Calculated properties

CuAu-ordered Ga2PAs, -2% biaxial strain parallel to (001) | DFT (PBEsol) | lattice constant a 3.844 Å | lattice constant c 5.643 Å | density 4.885 g/cm³ | mean distance to the nearest neighbour 2.369 Å | shortest distance from As to its first shell of neighbours 2.415 Å | longest distance from As to its first shell of neighbours 2.415 Å
D022 niobium trialuminide, (110)-plane biaxial strain: +2%, cell clamped out of plane | r2SCAN meta-GGA | mean distance to the nearest neighbour 2.711 Å | shortest distance from Al to its first shell of neighbours 2.711 Å | longest distance from Al to its first shell of neighbours 2.921 Å
coesite (silica) [No. 15], -1.6% uniaxial deformation along [001] | HSE06 hybrid DFT | longest distance from Si to its first shell of neighbours 1.621 Å
Fe3S4 [R-3m] | PBEsol+DMFT | largest lasting moment of a d shell in the paramagnet 2.821 μB | largest instantaneous moment of a d shell 3.012 μB